InNaSi2O6 clinopyroxene
functional: HSE06 hybrid DFT
E_f: -2.49 eV atom⁻¹

orthorhombic RuMnAs2 (space group Pmn2_1, orthorhombic)
functional: r2SCAN meta-GGA
E_f: -0.38 eV atom⁻¹

rhombohedral Al3O3N (space group R-3m, rhombohedral)
functional: HSE06 hybrid DFT
E_f: -2.63 eV atom⁻¹

tetragonal AlGaAg2Te4 (space group I-4, tetragonal)
functional: HSE06 hybrid DFT
E_f: -0.45 eV atom⁻¹

rhombohedral HoNd3O6 (space group R-3, rhombohedral)
functional: HSE06 hybrid DFT
E_f: -3.54 eV atom⁻¹

triclinic Lu(ClO4)3·3H2O (space group P-1, triclinic)
functional: r2SCAN+rVV10
E_f: -0.81 eV atom⁻¹

In3GaP4 (space group I-42m)
functional: r2SCAN+rVV10
E_f: -0.38 eV atom⁻¹

tetragonal BiNi2Ho5 (space group I4/mcm, tetragonal)
functional: r2SCAN meta-GGA
E_f: -0.51 eV atom⁻¹